DFT results

CuAgZnSnS4 in I-4 by r²SCAN+SOC => energy relative to the composition-weighted average of Cu2ZnSnS4 and Ag2ZnSnS4 in their I-4 forms 11.48 meV/atom